DFT results

We ran DD-PBE0 on HSE06 geometries on a substitutional Ni atom in C (No. 227) (charge -2, spin 1, about C3v symmetry, nucleus: Ni with 4 C at 1.77 to 1.78 Å, part of the defect and with the most spin) (remark: transition-metal guests' couplings missed their lab check; much of the isotropic part may be the PAW potential's error; the orbital term is left out, and may be large) and found that its A_iso(⁶¹Ni) is 23.5 MHz.